We ran r2SCAN+rVV10 on one H2O molecule in Si46N32C26H28 model of a-SiCN:H at 21 at% H (at one cell's bottleneck, in a ring of 8 Si, 4 C and 4 N atoms, centred 1.68 Å from the nearest atom of the undisturbed glass, closest contact H to N 1.52 Å) (remark: not checked against measurements; the glass is a bond-switching model; for the intact gas, which may also react with the glass) and found that its overall permeation barrier along the optimal minimum-energy path (MEP) through the glass, referenced to the isolated gas species is 0.62 eV, its activation energy for diffusion, from the most stable site to the top of the easiest path through the glass is 1.38 eV and its ZPE correction to the activation energy of permeation is 0.09 eV.
We ran PBE0-D3(BJ) on r2SCAN+rVV10 geometries on one Ar atom in MgAl2O4 (amorphous) (at one cell's bottleneck, in a ring of 4 Al, 1 Mg and 5 O atoms, centred 1.57 Å from the nearest atom of the undisturbed glass, closest contact Ar to O 2.48 Å) (remark: not checked against measurements; a learned potential made the glass; bonds of the glass change; a lower path may be missing) and found that its overall permeation barrier along the optimal minimum-energy path (MEP) through the glass, referenced to the isolated gas species is 4.42 eV and its activation energy for diffusion, from the most stable site to the top of the easiest path through the glass is 3.85 eV.
We ran r2SCAN+rVV10 on one H2O molecule in amorphous ZnSnO3 (remark: not checked against measurements; a learned potential made the glass; for the intact gas, which may also react with the glass; may be too low, as a cell with no path isn't counted) and found that its barrier to permeation (highest point of the easiest path through the glass, relative to the free gas, median from one cell) is 2.55 eV and its barrier to permeation with zero-point energy (highest point of the easiest path through the glass, relative to the free gas, median from one cell) is 2.63 eV.
We ran r2SCAN on r2SCAN+rVV10 geometries on one H2O molecule in La2Si2O7 (amorphous) (single-cell bottleneck, center-to-nearest-atom distance 1.57 Å in the pristine glass, closest approach 1.39 Å between H and O) (remark: not checked against measurements; a learned potential made the glass; bonds of the glass change; for the intact gas, which may also react with the glass; what the saddle joins is unconfirmed; the barrier is only a lower bound for its path; a lower path may be missing) and found that its overall permeation barrier along the optimal minimum-energy path (MEP) through the glass, referenced to the isolated gas species is 0.97 eV and its activation energy for diffusion, from the most stable site to the top of the easiest path through the glass is 1.84 eV.
We ran r2SCAN+rVV10 on one Kr atom in Nb2O5 (amorphous) (at one cell's bottleneck, in a ring of 5 Nb and 5 O atoms, centred 1.97 Å from the nearest atom of the undisturbed glass, closest contact Kr to O 2.53 Å) (remark: not checked against measurements; a learned potential made the glass; bonds of the glass change; one of the path's saddles is unconfirmed, so the barrier may be too low) and found that its overall permeation barrier along the optimal minimum-energy path (MEP) through the glass, referenced to the isolated gas species is 3.76 eV, its activation energy for diffusion, from the most stable site to the top of the easiest path through the glass is 3.46 eV and its ZPE correction to the activation energy of permeation is 0.03 eV.
We ran r2SCAN+rVV10 on one He atom in Si30B8O72 glass (a borosilicate with cation ratio B:Si = 4:15) (at one cell's bottleneck, in a ring of 6 Si, 2 B and 8 O atoms, centred 2.07 Å from the nearest atom of the undisturbed glass, closest contact He to O 2.26 Å) (remark: not checked against measurements; the glass is a bond-switching model) and found that its overall permeation barrier along the optimal minimum-energy path (MEP) through the glass, referenced to the isolated gas species is 0.27 eV, its activation energy for diffusion, from the most stable site to the top of the easiest path through the glass is 0.30 eV and its ZPE correction to the activation energy of permeation is 0.04 eV.
When one Ar atom in GeSe (amorphous) (at one cell's bottleneck, in a ring of 10 Ge and 6 Se atoms, centred 2.32 Å from the nearest atom of the undisturbed glass, closest contact Ar to Se 2.97 Å) is calculated with rev-vdW-DF2 on r2SCAN+rVV10 geometries (remark: not checked against measurements; a learned potential made the glass; the top is approximate, as no saddle converged), the overall permeation barrier along the optimal minimum-energy path (MEP) through the glass, referenced to the isolated gas species is 1.01 eV and the activation energy for diffusion, from the most stable site to the top of the easiest path through the glass is 1.22 eV.
We ran r2SCAN on r2SCAN+rVV10 geometries on one HCl molecule in TiSi2O6 (amorphous) (remark: not checked against measurements; a learned potential made the glass; for the intact gas, which may also react with the glass; in some cells counted from a lower form of the glass) and found that its gas permeation barrier, taken as the maximum insertion energy along the easiest path through the glass with respect to the free gas (median of 5 supercells) is 1.70 eV and its diffusion energy barrier ΔE_diff (top of the easiest pathway through the glass, with the lowest-energy site as zero), median value for 5 cells is 1.86 eV.